{"formula": "gas-phase ion-pair formation e⁻ + V(OMe)2 → V(OMe)⁺ + OCH3⁻ + e⁻", "xc": "PBE0-D3(BJ)//ωB97X-D3(BJ)", "remark": "not checked against measurements", "thermochemical threshold energy at 0 K [eV]": 9.73}
{"formula": "free-standing rutile (P42/mnm) TiO₂(101) slab with 2 cation layers", "case": "clean slab", "xc": "r2SCAN+rVV10", "remark": "not checked against measurements", "mean bond length in cation layer 1 (counted from the surface, mean of both faces) [Å]": 1.861}
{"formula": "a-In-Ga-O (cation ratio In:Ga = 1:1)", "case": "O atom (of a hydroxyl; neighbours In at 2.18 Å (which has 6 O), In at 2.19 Å (6 O); H at 0.981 Å; 0.98 Å from the defect) at interstitial H (charge +1; as a hydroxyl; nearest metals In at 2.7 Å, In at 2.7 Å, In at 2.7 Å, Ga at 3.0 Å and In at 3.3 Å), spectral broadening 1 eV, measured ZnO peak used as the energy calibration standard", "xc": "LAK with a full core hole on r2SCAN geometries", "remark": "such values missed their lab check; a learned potential made the glass", "onset of the O K-edge absorption (where the cross-section reaches 0.25 Mb) [eV]": 532.99, "centroid of the O K-edge absorption (over 528 to 548 eV) [eV]": 539.33, "peak energy of the O K-edge absorption (1st of 3 peaks) [eV]": 534.3, "peak energy of the O K-edge absorption (2nd of 3 peaks) [eV]": 536.7, "peak energy of the O K-edge absorption (3rd of 3 peaks) [eV]": 539.4}
{"formula": "gas-phase reaction Ir(Me-amd)3 + H2O → Ir(OH)(Me-amd)2 + HMe-amd", "case": "Me-amd: N,N'-dimethylacetamidinato", "xc": "PBE0-D3(BJ)", "magnitude of the transition state's imaginary frequency [cm-1]": 158, "O-H distance in the transition state (breaking bond) [Å]": 1.000, "Ir-N distance in the transition state (breaking bond) [Å]": 2.802, "N-H distance in the transition state (forming bond) [Å]": 1.671, "Ir-O distance in the transition state (forming bond) [Å]": 2.859}
{"formula": "the gas-phase dissociative ionization e⁻ + GaHEt → GaH + C2H5⁺ + 2 e⁻", "xc": "ωB97M-V//ωB97X-D3(BJ)", "remark": "not checked against measurements", "thermochemical threshold energy at 0 K [eV]": 9.21}
{"formula": "bare amorphous Al₂O₃ surface", "case": "tetrakis(ethylmethylamido)hafnium adsorbed, A = 1.11 nm² per cell", "xc": "transition-state theory on ωB97M-V//r2SCAN+rVV10", "remark": "not checked against measurements; crowded by its periodic images; includes a rearrangement of the surface; one patch of a glass that a learned potential made", "Arrhenius activation energy of molecular desorption (250 °C) [eV]": 4.65, "log10 of the rate constant of molecular desorption in s⁻¹ (150 °C)": -31.1, "log10 of the rate constant of molecular desorption in s⁻¹ (250 °C)": -20.5, "log10 of the rate constant of molecular desorption in s⁻¹ (350 °C)": -13.3, "log10 of the rate constant of molecular desorption in s⁻¹ (450 °C)": -8.1}
{"formula": "α-quartz SiO₂", "case": "Ge-for-Si substitution complexed with a vacant O site, charge -1, spin 1/2, about C1 symmetry, nucleus: O with 2 Si at 1.60 to 1.65 Å, 3.67 Å from the atom with the most spin", "xc": "r2SCAN on HSE06 geometries", "remark": "a lower, rearranged state exists; in a test radical the isotropic part was over 25% off the all-electron value", "isotropic ¹⁷O hyperfine coupling a [MHz]": -37.6, "axial ¹⁷O hyperfine coupling b (A∥ = a + 2b) [MHz]": -3.83}
{"formula": "interstitial hydrogen close to the interface of o-Hf₀.₅Zr₀.₅O₂(100) with amorphous SiO₂", "case": "1.4 Å into the amorphous SiO2 from interface 2, bonded to 1 O at charge +1, bonded to 1 Hf + 1 Zr at charge -1, Fermi level at the VBM of orthorhombic Hf0.5Zr0.5O2, against H2 molecules", "xc": "HSE06", "remark": "one site in one model; its depth differs with its charge; not checked against measurements", "formation energy (charge -1) [eV]": 5.35}
{"formula": "the aqueous cleavage of the Ti-O bond of Ti(OH)3-OTi(OH)3 (a cluster model of TiO2) by HO2⁻ (keeping its O-O bond)", "case": "3 further explicit waters, etchant at 1 mol/L, a path on which the metal first binds the new group", "xc": "PBE0-D3(BJ)/SMD//B3LYP-D4", "remark": "this method missed its lab check; includes the metal's uptake of water; the metal may hold too few waters; forms with a further bridge, which can be much lower, were left out", "Gibbs energy of the third intermediate relative to the separated reactants (with the bond whole and a new group other than water on the metal, 25 °C) [kJ/mol]": -78.0, "Gibbs energy of the fourth transition state relative to the separated reactants (H transfer, 25 °C) [kJ/mol]": -33.9, "Gibbs energy of the fourth intermediate relative to the separated reactants (with the bond whole and a new group other than water on the metal, 25 °C) [kJ/mol]": -51.8, "Gibbs energy of the fifth transition state relative to the separated reactants (Ti-O breaks, 25 °C) [kJ/mol]": -25.7, "Gibbs energy of the product complex relative to the separated reactants (25 °C) [kJ/mol]": -49.5}
{"formula": "gas-phase dissociative electron attachment e⁻ + ZrCp(NMe2)2 → Zr(NMe2)2 + Cp⁻", "xc": "PBE0-D3(BJ)//ωB97X-D3(BJ)", "remark": "not checked against measurements; a ground state's spin is unsure", "thermochemical threshold energy at 0 K [eV]": 2.66}
{"formula": "tin-doped tetragonal HfO₂ (P42/nmc) with 6.25% of cation sites taken by Sn and 3.12% of O sites empty without charge compensation", "case": "fully relaxed, single Hf₃₀Sn₂O₆₂ SQS", "xc": "HSE06", "remark": "the same calculation in r2SCAN+rVV10 missed its lab check; the tetragonal cell is distorted, and is tetragonal only on average; the cell is held, and may deform if free", "mean static permittivity (at fixed strain)": 36.8, "lowest principal static permittivity (at fixed strain)": 19.9, "middle principal static permittivity (at fixed strain)": 42.4, "highest principal static permittivity (at fixed strain)": 48.0}
{"formula": "oxygen vacancy near the Si₄O₅N₂/Si(001) interface", "case": "2.8 Å into a-Si₄O₅N₂ from interface 1, 2 Si neighbors, E_F = E_VBM(Si), O₂ molecule reference", "xc": "HISS", "remark": "one site in one model; not checked against measurements", "formation energy (charge +2) [eV]": 6.95, "formation energy (charge +1) [eV]": 6.75}